DFT results

When a sheet of AgP2BiSe6 (+1.5% biaxial strain in its plane) is calculated with GGA-PBE, the electron affinity is 4.29 eV.

We ran GGA-PBE on a 2D slab of NbSeI₂ (biaxially strained in plane by -1.2%) and found that its electron affinity is 4.64 eV.